- O/Al(111) at a coverage of 7.3 atoms/nm², recoil ejection of Al from the surface, kick along the outward normal to the Al atom, which has 8 Al-Al and 2 Al-O bonds to the surface and lies 0.70 Å below the highest atom, 0.83 nm² cell at 0 K, one trajectory after a recoil of 7.078 eV: r2SCAN molecular dynamics force pulling the Al atom back toward the surface at 7.66 fs 0.95 eV/Å, force pulling the Al atom back toward the surface at 15.56 fs 0.82 eV/Å, force pulling the Al atom back toward the surface at 22.34 fs 1.74 eV/Å, force pulling the Al atom back toward the surface at 31.13 fs 2.24 eV/Å, force pulling the Al atom back toward the surface at 41.13 fs 2.14 eV/Å, force pulling the Al atom back toward the surface at 50.77 fs 1.82 eV/Å
- rearranged form of amorphous Al2O3 with OH, recoil ejection of Al from the surface, kick along the outward normal to the Al atom, which has 4 Al-O bonds to the surface and lies 3.04 Å below the highest atom, 1.11 nm² cell at 0 K, one trajectory after a recoil of 20.33 eV: r2SCAN molecular dynamics (remark: a learned potential made the glass) force pulling the Al atom back toward the surface at 42.95 fs 2.20 eV/Å, force pulling the Al atom back toward the surface at 53.45 fs 1.61 eV/Å, force pulling the Al atom back toward the surface at 64.81 fs 1.03 eV/Å, force pulling the Al atom back toward the surface at 78.26 fs 0.52 eV/Å